First-principles data

crystal; space group; method; nearest neighbours (Ba–N) [Å]; nearest neighbours (Ba–O) [Å]; nearest neighbours (Ba–P) [Å]
Ba₆NOP₂; C2/m; r²SCAN+rVV10; 2.68; 2.70; 3.18